We ran r²SCAN+rVV10 with HSE06 band edges on Ba<sub>3</sub>P<sub>4</sub> (010) (Fdd2) on top of Sr<sub>2</sub>NI (0001) (R-3m) and found that its valence offset (film less substrate) is 1.96 eV and its conduction offset (film less substrate) is 0.235 eV.
When a LaBi (100) (Fm-3m)/CaWO<sub>4</sub> (001) (I4<sub>1</sub>/a) junction is calculated with r²SCAN+rVV10 (remark: this method failed a lab check: work of separation), the work of separation is 0.607 J/m².